Calculated properties

hexagonal Cs2SnPCl (P-6m2) by PET-OMat-S (machine-learned potential) => formation energy -0.84 eV/atom
hexagonal LiHgC12 (P6/mmm) by DFT-PBEsol (remark: doubtful: it relaxed to a cell whose proportions differ from the given one's by over 8%) => formation energy 0.01 eV/atom
Ba2TiPbO6 (Amm2) by DFT-PBE => formation energy -2.37 eV/atom
InAlSbAs (P3m1) by PET-OMAD-S (machine-learned potential) => formation energy -0.16 eV/atom
Zr4Mo2BN (P-3m1) by LAK (remark: doubtful: it includes the strain energy of another functional's geometry) => formation energy -0.28 eV/atom
cubic HfZrC2 (Fd-3m) by DFT-PBE (remark: doubtful: it includes the strain energy of another functional's geometry) => formation energy -0.95 eV/atom
cubic Na10GdSn12 (I-43m) by PBE+U => formation energy -0.27 eV/atom
trigonal Lu2Ge2O5 (P-3m1) by rVV10 (remark: doubtful) => formation energy -2.30 eV/atom
monoclinic NbWTi2O8 (P2/m) by DFT-PBE => formation energy -2.73 eV/atom
hexagonal MnCuP (P-62m) by rev-vdW-DF2 (remark: doubtful: it includes the strain energy of another functional's geometry) => formation energy -0.14 eV/atom
orthorhombic AuAg2In3 (Amm2) by WC => formation energy -0.02 eV/atom
rhombohedral ZnBi2SiO6 (R3) by DFT-r2SCAN (remark: doubtful: it includes the strain energy of another functional's geometry) => formation energy -1.83 eV/atom
orthorhombic BaHfTi2O7 (Imma) by DFT-r2SCAN => formation energy -3.31 eV/atom
trigonal Pb2ZnI6 (P3m1) by DFT-PBEsol (remark: doubtful: it includes the strain energy of another functional's geometry) => formation energy -0.74 eV/atom
orthorhombic Pb2NiF6 (Cmce) by PBE+U => formation energy -2.51 eV/atom
YSc2AlN4 (Cccm) by DFT-PBEsol => formation energy -1.67 eV/atom
tetragonal KTaO2S (P4mm) by PW91 (remark: doubtful: it includes the strain energy of another functional's geometry) => formation energy -2.15 eV/atom
In2GaAlP4 (Pmm2) by PET-OMAD-S (machine-learned potential) => formation energy -0.33 eV/atom
HfWNi2 (Pmmm) by SevenNet-l3i5 (machine-learned potential) (remark: doubtful: it relaxed to a cell whose proportions differ from the given one's by over 8%) => formation energy -0.10 eV/atom
Ge5SeTe4 (R3m) by PET-OMAD-S (machine-learned potential) => formation energy 0.07 eV/atom
WTiSe2Te2 (P3m1) by DFT (LDA) => formation energy -0.55 eV/atom
monoclinic NbTi3Ge4Si4 (C2) by PET-OMat-S (machine-learned potential) => formation energy -0.47 eV/atom
orthorhombic GaY2BN4 (Pmm2) by DFT (LDA) (remark: doubtful: it includes the strain energy of another functional's geometry) => formation energy -0.92 eV/atom
tetragonal WVO4 (I-4m2) by DFT-PBEsol => formation energy -2.19 eV/atom